{"formula": "α-cristobalite SiO2(101) terminated by 4.9 non-geminal single silanol groups per nm²", "case": "reaction O-AlMe(OiPr)* + H2O → O-Al(OH)(OiPr)* + CH4 (co-reactant's ligand exchange; following O-H* + AlMe2(OiPr) → O-AlMe(OiPr)* + CH4; the grafted Al is bonded to one O and one OH of the surface), surface supercell of 1.63 nm²", "xc": "HSE06-D3(BJ)//r2SCAN+rVV10", "remark": "not checked against measurements", "adsorption energy before reaction, E(adsorbed) − E(separated) [eV]": -0.89, "reaction energy after desorption of the gaseous product, relative to the separated reactants [eV]": -1.37, "E_rxn with the gaseous product still adsorbed, relative to the separated reactants [eV]": -1.54, "desorption energy of the gaseous product [eV]": 0.17}
{"formula": "Si(100)-(2×1), with one Cl on each dimer atom", "case": "etch step (*Si)SiCl3 + HCl(g) → *SiH + SiCl4(g) (HCl breaking the last Si-Si back bond; once the site has reacted with 2 Cl2), 1.18 nm² cell", "xc": "HSE06-D3(BJ)//r2SCAN+rVV10", "remark": "not checked against measurements; includes the strain of a crowded layer", "E_ads of the reactant prior to reaction (more negative = stronger binding) [eV]": -0.22, "ΔEr from isolated reactants to desorbed products [eV]": -2.68}